First-principles data

| crystal | space group | case | theory | remark | result |
|---|---|---|---|---|---|
| LGSe | P3m1 | - | PET-OMat-S (machine-learned potential) | without LO-TO splitting | top zone-centre optical mode 409 cm⁻¹ |
| Ba4OTe3 | Pm-3m | - | optB86b-vdW | - | theoretical minimum vertical band gap 1.000 eV |
| indium(III) arsenate | I41/a | - | GW (G0W0 from HSE06) | - | theoretical minimum vertical band gap 4.330 eV |
| Ba2CoGa | R3m | under uniaxial strain of +1% in the [11-20] direction | PET-OMat-S (machine-learned potential) | - | lowest Γ-point phonon frequency excluding acoustic modes (imaginary reported as negative) 42.20 cm⁻¹ |
| AlScSi | I41md | - | SevenNet-l3i5 (machine-learned potential) | - | C44 26.22 GPa; ν_VRH 0.349; speed of sound (longitudinal, polycrystalline) 6.742 km/s; shear sound speed (polycrystalline) 3.243 km/s; θD^el 411.0 K |
| TiPd3Zn2 | P4/mmm | - | r²SCAN | - | ρ0λ averaged over transport directions 13.91 10⁻¹⁶ Ω m²; in-plane ρ0 × λ (⊥ c) 14.12 10⁻¹⁶ Ω m²; c-axis resistivity–mean free path product 13.49 10⁻¹⁶ Ω m² |
| Sr4ZnIn | P4/mmm | -1.2% uniaxial strain along [001] | r²SCAN | - | mean strain normal to the load axis 0.316 % |
| Ta2SiC | Immm | - | OFR2 | - | heat of formation -0.20 eV per atom |
| AuInTe2 | P-4m2 | - | GGA-PBEsol | - | G_VRH 15.05 GPa; Hill-averaged Young's modulus 41.07 GPa; C11 75.52 GPa; C12 32.20 GPa; C13 44.47 GPa; C33 60.76 GPa |
| HfAu | P4/nmm | - | GGA-PBEsol | - | electronic DOS in a window of about ±0.2 eV centered on the Fermi energy 0.491 states/eV per atom; G_VRH 70.03 GPa; Hill-averaged Young's modulus 183.2 GPa; C11 211.1 GPa; C12 135.3 GPa; C13 127.1 GPa |
| Ba3Lu2O6 | I4/mmm | - | DFT-LDA | - | average electron effective mass 1.14 mₑ |
| ordered In0.4Ga0.6N | Imm2 | - | GFN1-xTB (tight binding) | - | volume per atom 14.4 Å3/atom |
| Ba5In | P4/mmm | +2.4% (100) biaxial strain | HSE | - | electronic DOS in a window of about ±0.2 eV centered on the Fermi energy 1.181 states/eV per atom; energy difference ΔE with respect to the unstrained lattice 5.155 meV per atom; mean in-plane stress σ∥ (positive = tensile) 0.584 GPa |
| AgCuZr | I4mm | - | AM05 | - | electronic DOS in a window of about ±0.2 eV centered on the Fermi energy 0.529 states/eV per atom; average Fermi velocity 2.793 10⁵ m/s |
| lead diselenide | I4/mcm | +1.5% [100] uniaxial strain, lateral dimensions fixed | GGA-PBEsol | without LO-TO splitting | top zone-centre optical mode 256 cm⁻¹ |
| CrRbS2 | R3m | -1% (10-10) biaxial strain | r²SCAN | - | lowest Γ-point phonon frequency excluding acoustic modes (imaginary reported as negative) 89.52 cm⁻¹ |